| crystal | case | method | remark | ΔEB(O 1s, initial state) with respect to the pristine-film O average [eV] | initial-state chemical shift of the O 1s XPS binding energy from the same atom's defect-free value [eV] |
|---|---|---|---|---|---|
| InGaZnO4 (amorphous, quench rate = 3 K/ps) | O atom (bonded to 2 Ga and 1 Zn; 3.49 Å from the defect) at interstitial H (charge +1; as a hydroxyl; nearest metals In at 2.3 Å, Zn at 2.4 Å, Zn at 2.4 Å, Ga at 2.7 Å and In at 2.8 Å) | DFT-r2SCAN | not checked against measurements; a learned potential made the glass; includes a lasting rearrangement of the glass; without the cell's charged background, about 0.2 eV higher per unit of positive charge; with the core hole its sign may differ | 0.25 | 0.02 |